formula & space group & system & method & remark & result \\
\hline
Ca$_{6}$N$_{3}$I$_{2}$Cl & P-3m1 & - & r²SCAN & - & magnetic moment 0.0 μB/atom \\
monoclinic HfMo$_{2}$O$_{8}$ & C2/c & gap: HSE06, wavelength: 589, thickness: 500 & an independent-particle absorption spectrum (r2SCAN, shifted to HSE06's gap) & - & theoretical height of the onset of absorption above the band gap 0.14 eV; refractive index at 589 nm 2.23; birefringence at 589 nm 0.171 \\
SrNb$_{2}$O$_{4}$ & Pbcm & - & r2SCAN, at 300 K with vibrations & - & volume at 300 K with vibrations by r2SCAN 13.52 Å³ per atom \\
Nb$_{6}$GeC$_{3}$ & P2$_{1}$/m & - & r²SCAN & - & formation energy -0.5 eV/atom \\
Y$_{3}$MoO$_{6}$ & R-3 & - & Boltzmann equation in r2SCAN+U & without scattering by spins & ratio of the lattice thermal conductivity in r2SCAN+U at 300 K in the best direction to that in the worst 1.18; lattice thermal conductivity in r2SCAN+U at 300 K in the worst direction 13.85 W/(m K); mean lattice thermal conductivity at 300 K by the Boltzmann equation in r2SCAN+U 15.53 W/(m K) \\
CdBeSe$_{2}$ & I-42d & temperature: 300 & r2SCAN+rVV10 & - & lattice thermal conductivity along c at 300 K by the Boltzmann equation in r2SCAN 6.39 W/(m K) \\
Rb2ThMo3O12 & C2/c & (110) surface & r²SCAN & - & ionization potential 6.1 eV \\
PbNiF$_{6}$(01-15) surface & R-3 & - & r²SCAN & - & surface energy 0.6 J/m2 \\